Calculations on the complexation reaction [Fe(H2O)6]³⁺ + C4H13N3 = [Fe(C4H14N3)(OH)(H2O)3]³⁺ + 2 H2O in water (ligand, in any protonation state: diethylenetriamine) with ωB97M-V/SMD//B3LYP-D4 with no outer waters (remark: this method missed its lab check; the method's mean absolute error on like measurements is 9.3 log units) yield a log10 of the binding constant at 25 °C of 27.1 and a standard Gibbs energy of reaction at 25 °C of -154.9 kJ/mol.
Calculations on interstitial S in W in Pm-3n (most stable site, S next to 5 W, S taken from H2S with release of H2) with PBEsol on rescaled r2SCAN geometries (remark: not checked against measurements) yield a solution energy (without zero-point energy) of 3.74 eV and a solution energy (with zero-point energy from r2SCAN) of 3.69 eV.
Calculations on the complex formed by O-site N and Zr-site Y in monoclinic zirconium oxide in P2_1/c, no. 14 (charge +1, spin 1/2, on the O site with 3 Zr at a mean 2.09 Å, about C1 symmetry, nucleus: O with 1 N at 1.38 Å and 3 Zr at 2.29 to 2.32 Å, 1.38 Å from the atom with the most spin) with r2SCAN on HSE06 geometries yield a quadrupole coupling eQVzz/h of ¹⁷O of -11.6 MHz and a net spin on the atom (in its Voronoi cell) of 0.128 electrons.
With rev-vdW-DF2, we obtain for the reaction CH3C(CH2)NCHCHN* → CH2C(CH2)NCHCHN* + H* on Al-terminated NiAl(100) a C-H distance in the transition state (breaking bond) of 1.71 Å, a magnitude of the transition state's imaginary frequency (rigid slab) of 755 cm-1, a net Bader charge on the adsorbate in the transition state of -3.29 e and a zero-point correction to the forward barrier of -0.14 eV.
With HISS, we obtain for a vacant O site near the interface of the Hf0.5Zr0.5O2/SiO2 stack on the (001) face of Si (2.1 Å into the amorphous SiO2 from interface 2, the first interface of SiO2 with Hf0.5Zr0.5O2, at a site bonded to 2 Si) (remark: one site in one model; includes a wider rearrangement of the stack; the same calculation in HSE06 missed its lab check) a transition level above valence band of Si (+2/0) of 0.08 eV.
With r2SCAN+rVV10, we obtain for Ga adatom on a free-standing 1H-MoTe2 monolayer with a V_Te2 column vacancy (top and bottom Te of the same column missing) (remark: not checked against measurements; a trap on the path costs more to leave; leaving the opening costs more) a barrier to pass through the sheet from where it lands of 0.30 eV.
With r²SCAN, we obtain for an N dangling bond (back-bonded to two Ga and one Al) with added F near the Al2O3/Al0.25Ga0.75N(0001) interface (1.3 Å from the Al2O3/N-face Al0.25Ga0.75N(000-1) interface (interface 2), on the Al0.25Ga0.75N side) (remark: one site in one model; the site was built around H, so may be tight; a lower structure may be missing; the passivant doesn't stay bonded at the defect; the defect moves or rebonds away from this site; not checked against measurements) a binding energy (positive if bound) relative to interstitial F 5.1 Å into the Al0.25Ga0.75N (Fermi level at mid-gap of Al0.25Ga0.75N) of 1.81 eV and a binding energy (positive if bound) relative to interstitial F 5.1 Å into the Al0.25Ga0.75N (Fermi level at the CBM of Al0.25Ga0.75N) of 1.71 eV.
Calculations on a Si dangling bond back-bonded to three O atoms near the interface of SiO2 on Si0.75Ge0.25(001) strained to Si (3.6 Å into the amorphous SiO2 from interface 2, total charge 0, reaction: Si• + HCl → Si-Cl + H) with r²SCAN (remark: one path at one site in one model; an end point may not be fully relaxed; not checked against measurements) yield a reaction energy from separated reactants to separated products of -0.43 eV.
Calculations on Mg diffusion along the coincidence interface between Cu (111) and the N-terminated (0001) face of WC-type TaN (4:3 lattice match, 30° rotation, strains of -0.6% and -0.6% in TaN) with r²SCAN (remark: this method missed its lab check; an idealized interface) yield an activation energy including any defect formation (along [-101]) of 0.87 eV, an activation energy including any defect formation (along [1-21]) of 0.87 eV, an activation energy in the easiest direction minus the bulk's of -0.91 eV and an activation energy in the easiest direction minus the bulk's, plus the segregation energy of -2.07 eV.
With r2SCAN ΔSCF on r2SCAN+rVV10 geometries, we obtain for a surface Co atom (bonded to 9 Co, and to Cl and Si of the adsorbate; 0.1 Å above the adsorbate-free surface's top heavy atom; one of 2 alike) beside the adsorbed product of the step SiCl4 → SiCl3* + Cl* on adsorbate-free Co (0001) facet (1.19 nm⁻² coverage) (remark: its lab check passed, but had no case like this; its calibration, in a metal, may not carry over; the product may have lower forms; about the mean of a spin-split line) a core-level Co 2p3/2 binding energy (from the Fermi level, calibrated to one measured line) of 778.28 eV.
Calculations on the H-covered 4H-SiC(000-1) face (H:C = 1:1 in the top layer) after 1.0 H per nm² are replaced by Cl (simulation cell with a 0.98 nm² cross-section parallel to the surface) with r2SCAN+rVV10 (remark: from a provisional projection; on the hexagonally stacked one of this polytype's two terraces) yield a mean ICOHP of the intact back bonds to Si before the modification (surface C bonded to 1 Cl of the added atoms) of -7.27 eV and a mean ICOHP of the intact back bonds to Si after the modification (surface C bonded to 1 Cl of the added atoms) of -7.13 eV.
Calculations on the complex formed by Hf-site Al and Hf-site Si in orthorhombic hafnium dioxide in Pca2_1, no. 29 (ground-state configuration in each charge state) with DD-r2SCAN (remark: not checked against measurements) yield a lowest principal value of the elastic dipole (positive if it expands the crystal) (charge -1, Fermi level at the valence band top) of -14.1 eV, a middle principal value of the elastic dipole (positive if it expands the crystal) (charge -1, Fermi level at the valence band top) of 4.7 eV and a highest principal value of the elastic dipole (positive if it expands the crystal) (charge -1, Fermi level at the valence band top) of 13.3 eV.
With optB88-vdW//rev-vdW-DF2, we obtain for H* on Al-terminated RuAl(100) pre-covered with 13.6 H nm⁻² (1.61 nm² of surface per periodic cell) (remark: the same calculation in rev-vdW-DF2 missed its lab check on clean surfaces) a formation energy (against H2(g)) of -0.30 eV.
With r2SCAN ΔSCF, we obtain for the complex formed by La-site Hf and La-site Sr in hexagonal lanthanum(III) oxide (charge -2, on the O site with 4 La at 2.37 to 2.45 Å, atom: Sr with 7 O at 2.42 to 3.01 Å, part of the defect) (remark: such values missed their lab check, which had only other elements) an initial-state part of the Sr 3d shift (relative to Sr on La's site at charge -1) of 0.14 eV.
With HSE06 on r2SCAN geometries, we obtain for a Ga atom (bonded to 5 O; 3.68 Å from the defect) at an O vacancy (charge 0; the missing O was bonded to 2 In and 1 Ga; nearest metals In at 1.5 Å, In at 1.8 Å, Ga at 2.2 Å, In at 3.6 Å and Ga at 3.7 Å) in a-InGaZnO (In:Ga:Zn = 3:2:1) (remark: such values missed their lab check; a learned potential made the glass; the structure isn't a minimum in HSE06) a quadrupole coupling C_Q of ⁷¹Ga of 18.3 MHz.
Calculations on a surface Al atom (bonded to 3 N, and to N of the adsorbate; 1.6 Å below the adsorbate-free surface's top heavy atom) beside intact adsorbed SiMe3(NMe2) on AlN(0001) with 0.75 F per top-layer Al atom (1.00 nm⁻² coverage) with r2SCAN ΔSCF on r2SCAN+rVV10 geometries (remark: its lab check passed, but had no case like this; the slab has an unscreened polarization field; the slab's own field lowers the top's lines by roughly 0.55 eV against the substrate's; its calibration, in a metal, may not carry over; a bond of the surface opens) yield a core-level Al 2p3/2 binding energy (from the vacuum level of the adsorbate-free surface, calibrated to one measured line) of 80.42 eV.
Calculations on hexagonal pentatitanium trisilicide in P6_3/mcm, no. 193 (Mn5Si3-type phase, stretched in the [10-10] direction under uniaxial stress conditions) with GGA-PBEsol (remark: not checked against measurements; in r2SCAN an instability sets in before the peak) yield an engineering tensile strain at the peak stress of 25 %.
With harmonic transition-state theory on rev-vdW-DF2, we obtain for the reaction Al(CH3)3* → Al(CH3)2* + CH3* on Mo(321) precovered with 3.6 N(CH3)2 per nm² (1.11 nm² cell) (remark: this method missed its lab check on clean surfaces' barriers; the layer rearranges into a higher form than its reference, and a lower one may exist; may be too fast, as any rise to the separated fragments isn't counted) a log10 of the reaction probability per collision from the gas (300 °C, if the layer doesn't block it) of -2.8.
With optB88-vdW//rev-vdW-DF2, we obtain for the dissociation of adsorbed CHCHCCHCH into adsorbed CHCHCCHC and H on Ir(100) (remark: the same calculation in rev-vdW-DF2 missed its lab check) an activation barrier from the adsorbed reactant of 1.25 eV.
Calculations on an O atom (neighbours Ga at 1.85 Å (which has 4 O), In at 2.19 Å (5 O), In at 2.20 Å (6 O), In at 2.39 Å (6 O); 2.52 Å from the defect) at an O vacancy (charge +2; the missing O was bonded to 3 In; nearest metals In at 1.8 Å, In at 2.1 Å, In at 2.5 Å, In at 3.3 Å and Ga at 3.3 Å) in amorphous In-Ga oxide (In:Ga = 2:1) (1 eV broadening, energy scale calibrated to ZnO's measured peak) with LAK with a full core hole on r2SCAN geometries (remark: not checked against measurements; a learned potential made the glass; includes a lasting rearrangement of the glass) yield a peak cross-section of the O K-edge absorption (1st of 4 peaks) of 1.25 Mb, a peak cross-section of the O K-edge absorption (2nd of 4 peaks) of 0.71 Mb, a peak cross-section of the O K-edge absorption (3rd of 4 peaks) of 0.59 Mb and a peak cross-section of the O K-edge absorption (4th of 4 peaks) of 0.36 Mb.
With detailed balance with unit sticking on rev-vdW-DF2, we obtain for Al/Cu-terminated θ-CuAl2(101) with adsorbed cyclo[CH2CHCHCH2CHCHCHCH] (remark: this method missed its lab check on binding energies; the surface itself rearranges) a log10 of the desorption rate constant in s⁻¹ (200 °C) of 7.2, a log10 of the desorption rate constant in s⁻¹ (300 °C) of 9.2 and a log10 of the desorption rate constant in s⁻¹ (400 °C) of 10.6.
With RPBE//rev-vdW-DF2, we obtain for breakdown of SiCl3N(CH3)2 already adsorbed on Co/Si-terminated CoSi2(110) into N(CH3)2* and SiCl3* (remark: not checked against measurements) a reaction energy (each species adsorbed separately) of -0.57 eV.
With r²SCAN, we obtain for an O atom (bonded to 1 In and 2 Ga; to 1 In and 3 Ga without the defect; 2.66 Å from the defect) at an O vacancy holding one H (charge -1; as H on metal; the missing O was bonded to 3 Ga; nearest metals Ga at 2.0 Å, Ga at 2.2 Å, Ga at 2.2 Å, Ga at 3.4 Å and In at 3.5 Å) in a-In-Ga-O (cation ratio In:Ga = 1:5) (remark: such values missed their lab check; a learned potential made the glass; it may ionize in a larger cell; metals trap two of the electrons, and in HSE06 such forms are almost never as stable as charge +1) a quadrupole coupling C_Q of ¹⁷O of 6.19 MHz and a field-gradient asymmetry η of 0.42.
Calculations on an O atom (in Cl2MoO2; bonded to Mo, and to Sn of the surface) of reacted MoO2Cl2 (turned into Cl2FMoO2 (with F from the slab, on F and Sn)) on SnO2(110) (rutile, fluorinated, 4.7 terminal F nm⁻² + 4.7 bridging F nm⁻²) (0.78 nm⁻² coverage) with HSE06 ΔSCF on r2SCAN+rVV10 geometries (remark: not checked against measurements; other products may be lower) yield a core-level O 1s binding-energy shift (relative to O bonded to Mo in gaseous MoO2Cl2) of -1.26 eV.
Calculations on B on Mg's site next to Na on Mg's site in MgO in Fm-3m (charge 0) with r²SCAN (remark: such values missed their lab check, which had only other elements) yield an initial-state Mg 2p binding-energy shift from the perfect crystal (mean over 2 atoms 2.5 Å from the defect's centre) of 0.41 eV, an initial-state Mg 2p binding-energy shift from the perfect crystal (one atom 3.8 Å from the defect's centre) of -0.05 eV, an initial-state Mg 2p binding-energy shift from the perfect crystal (one atom 4.1 Å from the defect's centre) of 0.02 eV and an initial-state Mg 2p binding-energy shift from the perfect crystal (one atom 4.5 Å from the defect's centre) of 0.46 eV.
With DD-RSH-CAM, we obtain for Zr-site Li in rhombohedral PZT 50/50 in R3m, no. 160 a distance from the Li atom to its nearest neighbour, O (charge 0) of 1.89 Å, a displacement of the Li atom from the lattice site (charge 0) of 0.49 Å, a distance from the Li atom to its nearest neighbour, O (charge -3) of 1.97 Å and a displacement of the Li atom from the lattice site (charge -3) of 0.09 Å.
Calculations on As at the Cu(111)/Ru(0001) coincidence interface (A = 0.72 nm² per solute, coincidence lattice of 13:12 surface meshes, azimuthal rotation 16.1°, Ru strained by -2.7% and -2.7%) with GGA-PBEsol (remark: the same calculation in r2SCAN missed its lab check; an idealized interface, with no sites tried inside the Ru; the conductor would break within itself first) yield a Rice-Wang change in the work of separation per solute atom (negative if embrittling) (solute on the Cu fracture surface) of -0.74 eV.
With collision-limit rate theory on PW6B95-D3(BJ)//ωB97X-D3(BJ), we obtain for the exchange reaction TiH2I2(g) + SiH4(g) → TiH3I(g) + SiH3I(g) (remark: not checked against measurements; no saddle was found, and the real rate may be far lower; the pair may lose H2 instead) a log10 of an upper bound on the rate constant in cm³ molecule⁻¹ s⁻¹ (100 °C, high-pressure limit) of -26.3, a log10 of an upper bound on the rate constant in cm³ molecule⁻¹ s⁻¹ (200 °C, high-pressure limit) of -22.5, a log10 of an upper bound on the rate constant in cm³ molecule⁻¹ s⁻¹ (300 °C, high-pressure limit) of -20.0 and a log10 of an upper bound on the rate constant in cm³ molecule⁻¹ s⁻¹ (400 °C, high-pressure limit) of -18.3.
With ωB97X-D3(BJ) (ωB97X-V for some structures), we obtain for the gas-phase reaction MoOF4 + Si(OCH3)(OSiH3)3 → Mo(OSi(OSiH3)3)(CH3O)F4 (second reactant: a molecular model of a methoxy group; surface modeled: silica) an activation entropy at 298 K and 1 bar (from separated reactants, singlet path) of -218.5 J/(mol K) and a zero-point contribution to the activation enthalpy (from separated reactants, singlet path) of 5.0 kJ/mol.
With TASK, we obtain for interstitial O near the interface of amorphous Al2O3 on amorphous InGa3Zn2O8 (6.9 Å into the amorphous InGa3Zn2O8 from interface 2, bonded to 2 O at charge +2, bonded to 1 Ga + 2 In at charge -2) (remark: one site in one model; shallow levels aren't counted; includes a wider rearrangement of the stack; the defect moves or rebonds away from this site; its depth differs with its charge) a stable charge with the Fermi level at the VBM of amorphous InGa3Zn2O8 of 2 e and a stable charge with the Fermi level at the CBM of amorphous InGa3Zn2O8 of -2 e.
With HSE, we obtain for In-site Co in bixbyite indium sesquioxide in Ia-3, no. 206 (charge -1, spin 3/2, on the In site with 6 O at a mean 2.19 Å, about C2 symmetry, nucleus: Co with 6 O at 2.09 to 2.24 Å, part of the defect and with the most spin) (remark: transition-metal guests' couplings missed their lab check; the orbital term is left out, and may be large) a principal ⁵⁹Co hyperfine value (smallest in size) of -149 MHz, a principal ⁵⁹Co hyperfine value (middle in size) of -163 MHz, a principal ⁵⁹Co hyperfine value (largest in size) of -182 MHz and a core-polarization part of the isotropic ⁵⁹Co hyperfine coupling of -238 MHz.
With HSE06 ΔSCF on r2SCAN+rVV10 geometries, we obtain for a C atom (in C8H13Pt; bonded to 3 H and Pt; C-Pt 2.01 Å) of reacted Pt(MeCp)Me3 (split into C8H13Pt (on Ge and Si) and CH3 (on Si)) on (100)-oriented Si0.5Ge0.5 with a bare surface (tilted dimers, p(2×2) superstructure) (0.82 nm⁻² coverage) (remark: not checked against measurements; one random arrangement of the alloy; other products may be lower; less sure, as electrons probably drifted into a level that the hole pulls down) a core-level C 1s binding-energy shift (relative to C bonded to 3 H and Pt in gaseous Pt(MeCp)Me3) of 0.21 eV.